DFT results

one Pb atom on a free-standing 1H-WSe₂ monolayer with a top-bottom Se vacancy pair at the closest possible separation; RPBE on r²SCAN+rVV10 geometries (remark: not checked against measurements); permeation barrier across the sheet, referenced to the landing site 3.89 eV
gas-phase dissociation Rh(EtCp)(C2H4)2⁺ → Rh(EtCp)(C2H4)⁺ + C2H4; ωB97M-V//ωB97X-D3(BJ) (remark: not checked against measurements); dissociation energy (T = 0 K) 1.36 eV
full-Heusler InNi₂Sc; r2SCAN meta-GGA (remark: not checked against measurements); G/A (ballistic) across (001) 0.735 ×10¹⁵ S/m²; G/A (ballistic) across (110) 0.820 ×10¹⁵ S/m²; G/A (ballistic) across (111) 0.879 ×10¹⁵ S/m²; average Sharvin conductance per unit area over all plane orientations 0.816 ×10¹⁵ S/m²
Ga substituting for one Cu atom at a depth of 1.8 Å in Cu(100); r²SCAN+rVV10 on rescaled rev-vdW-DF2 geometries (remark: the same calculation in rev-vdW-DF2 missed its lab check on pure metals); substitutional impurity formation energy (μ_Ga set by gaseous GaH₃ minus 3/2 H₂, μ_Cu by bulk solid Cu) -1.90 eV; ΔE_seg (this site minus the equivalent site at 5.4 Å depth) 0.09 eV
isolated Zn⁰–Zr⁰ atom pair, lowest electronic state found, relative to the separate atoms; scalar-relativistic MP2 (remark: not checked against measurements; less sure, as one determinant describes the pair poorly); E_int at R = 1.8 Å 5.430 eV; E_int at R = 2 Å 2.393 eV
gaseous BH2(NCO), name: (isocyanato)borane; binary-encounter-Bethe (BEB) theory on Hartree-Fock orbitals with an ωB97M-V threshold (remark: not checked against measurements); total electron impact ionisation cross-section at 100 eV 6.38 Å²; total electron impact ionisation cross-section at 200 eV 5.32 Å²; total electron impact ionisation cross-section at 500 eV 3.24 Å²; total electron impact ionisation cross-section at 1000 eV 2.00 Å²
oxygen adatom on a free-standing trigonal-prismatic (2H) WS₂ monolayer; r²SCAN+rVV10; stable charge state at midgap Fermi level 0.00 e
isolated Xe⁰–Hf⁰ atom pair, lowest electronic state found, relative to the separate atoms; scalar-relativistic PBE0 (remark: not checked against measurements); E_int at R = 0.9 Å 474.6 eV; E_int at R = 1 Å 307.9 eV; E_int at R = 1.1 Å 204.5 eV
fluorinated beta-Ga₂O₃(010), 11.6 F/nm², reaction Ga(C2H5)* + 2 F* → Ga vacancy + GaF2(C2H5)(g) at a top Ga atom (originally bonded to 3 F and 2 O), 1.37 nm² cell; RPBE//r²SCAN+rVV10 (remark: not checked against measurements; the surface is metastable, as it has a lower form); E_des of the etch product 2.08 eV
formation of Mo(NH)(PF₃)* and H* from Mo(NH₂)(PF₃)* on the Mo/N-terminated β-Mo₂N(001) slab; RPBE//rev-vdW-DF2; activation barrier relative to the adsorbed reactant 1.31 eV
isolated P⁰–Tc⁰ atom pair, lowest electronic state found, relative to the separate atoms; scalar-relativistic PBE0 (remark: not checked against measurements); E_int at R = 0.5 Å 1202.4 eV; E_int at R = 0.6 Å 688.5 eV; E_int at R = 0.7 Å 420.9 eV; E_int at R = 0.8 Å 265.0 eV; E_int at R = 0.9 Å 166.5 eV; E_int at R = 1 Å 102.8 eV
α-gallium(III) nitride, B–O complex (B_Ga–O_N), charge +1, atom: B with 3 N at 1.53 to 1.54 Å, part of the defect; r²SCAN ΔSCF (remark: such values missed their lab check, which had only other elements); B 1s XPS chemical shift vs. B on the Ga site (q = 0) 0.44 eV; initial-state contribution to the B 1s core-level shift relative to substitutional B on the Ga site in charge state 0 0.37 eV; final-state relaxation contribution to the B 1s BE shift (reference: B on the Ga sublattice at charge 0) 0.07 eV
a-SiC:H with 42 at.% H (modeled as Si₄₀C₄₄H₆₀), reaction Si-C + H2 → Si-H + H-C of one molecule with one Si-C bond, at one 1.89 Å bond picked as typical, with the attacked Si bonded to 4 C, and the leaving C to 2 H and 2 Si at angles of 105°, 107° and 115° to the bond; transition-state theory on r²SCAN+rVV10 (remark: not checked against measurements; the glass is a bond-switching model; the highest of 2 saddles; no tunnelling or back reaction); log10 prefactor (s⁻¹, incl. ZPE term, 900 °C) 11.5
rock-salt magnesia, interstitial C (Cᵢ), neutral, 2 unpaired electrons; r²SCAN + T-matrix and Boltzmann transport (remark: this method missed its lab check; leaves out scattering by the defect's spin or reorientation); defect density required to reduce the lattice thermal conductivity by 10% at room temperature 2.5e+19 cm^-3; defect density required to reduce the lattice thermal conductivity by 50% at room temperature 3.5e+20 cm^-3
nitrogen incorporated in place of oxygen in an amorphous oxide of In, Ga and Zn in the atomic ratio 1:3:2, at an O site originally bonded to Ga at 1.89 Å, Zn at 1.99 Å, Zn at 1.99 Å, Zn at 2.00 Å; HISS (remark: a learned potential made the glass; not checked against measurements, and a related check on crystals missed; a single hole may be bound too weakly; one site in one model); transition level ε(+1/0) measured down from the CBM 1.12 eV; transition level ε(0/-1) measured down from the CBM 1.57 eV; transition level ε(+1/0) measured from the VBM 2.56 eV; transition level ε(0/-1) measured from the VBM 2.12 eV
amorphous Si-O-C network in which 9% of the atoms are C and none are H (model stoichiometry Si₄₂C₁₀O₆₄), one Cl2 molecule, at one cell's lowest site, centred 3.33 Å from the nearest atom of the undisturbed glass, closest contact Cl to O 2.76 Å; r²SCAN+rVV10 (remark: not checked against measurements; the glass is a bond-switching model; for the intact gas, which may also react with the glass); E_sol (vs. free gas, < 0 if bound) -0.60 eV; ZPE correction to E_sol 0.02 eV